Simulation summary

At the DD-RSH-CAM level, a P substitutional on Ge in quartz-type germanium dioxide (remark: a lower state may be missing; the host's gap may be too wide; this method missed its lab check) shows a (+1/−1) defect level below the bottom of the conduction band of 0.65 eV. According to HSE06, a Ba substitutional on Mo in molybdenite (molybdenum disulfide) in P6₃/mmc (remark: a charge may not be stable; the carriers may be the host's own; not converged with the cell's size) has a (−1/−2) defect level below the bottom of the conduction band of 0.16 eV. At the HSE06 (relaxed in HSE06) level, interstitial hydrogen in amorphous indium tin zinc oxide (In:Sn:Zn = 4:1:1) (150-atom sample no. 6) (remark: a learned potential made the glass; not checked against measurements; the RPA puts such levels lower in energy) shows a +1/-1 charge-state transition level measured downward from the CBM (each charge at its preferred site, non-hydride configurations excluded at -1) of -1.48 eV and a thermodynamic (+1/-1) level measured downwards from the conduction band minimum, with the site optimized separately for each charge state of -0.96 eV. At the DD-RSH-CAM level, a W substitutional on Ti in macedonite (lead titanate) (remark: spin-orbit coupling matters here, and is left out; less sure for a partly filled d or f shell) shows a (+1/0) defect level below the bottom of the conduction band of 0.38 eV. According to HSE06 (relaxed in HSE06), O interstitial defect in a low-density amorphous InGaZnO₄ network (5.53 g cm⁻³) (at a site where it rests at charge 0 as a peroxide ion, with O bonded to Zn at 2.06 Å, Ga at 2.28 Å, In at 2.38 Å, and O bonded to Zn at 2.01 Å, In at 2.19 Å) (remark: a learned potential made the glass; not checked against measurements, and a related check on crystals missed; the RPA puts such levels lower in energy; one site in one model) has a (0/−2) defect level below the bottom of the conduction band of 0.91 eV. At the HSE06 level, oxygen interstitial (O_i) in amorphous In-Zn oxide with In:Zn = 1:3 (at a site where it rests at charge 0 as a peroxide ion, with O bonded to Zn at 1.98 Å, Zn at 2.04 Å, Zn at 2.42 Å, and O bonded to Zn at 1.98 Å, Zn at 2.04 Å) (remark: a learned potential made the glass; not checked against measurements, and a related check on crystals missed; the RPA puts such levels lower in energy; one site in one model; includes a lasting rearrangement of the glass) shows a (0/−2) defect level below the bottom of the conduction band of 0.53 eV. According to DD-PBE0, substitutional F on the O site in amorphous In-Zn-O (In:Zn = 2:1) (at an O site originally bonded to Zn at 1.89 Å, Zn at 1.98 Å, In at 2.15 Å, In at 2.18 Å) (remark: a learned potential made the glass; not checked against measurements; one site in one model; one of its charges may have a lower form; includes a lasting rearrangement of the glass) has a (+1/−1) defect level below the bottom of the conduction band of -1.08 eV. According to r2SCAN, interstitial oxygen in amorphous indium gallium zinc oxide (In:Ga:Zn = 4:1:1) (at a site where it rests at charge 0 as a peroxide ion, with O bonded to Zn at 2.01 Å, In at 2.21 Å, In at 2.65 Å, and O bonded to In at 2.20 Å, In at 2.26 Å) (remark: a learned potential made the glass; not checked against measurements, and a related check on crystals missed; the RPA puts such levels lower in energy; one site in one model; includes a lasting rearrangement of the glass) has a (0/−2) defect level below the bottom of the conduction band of 0.29 eV.